Computed values

Compound  Space group  Case  Functional  Largest spin moment on one atom [μB]  Density of states within about 0.2 eV of the Fermi level [states/eV per atom]  Spin polarisation near the Fermi level [%]
YFeAsS(100) surface  No. 129  4.4 Å film  DFT (PBE)  1.982  0.506  -0.04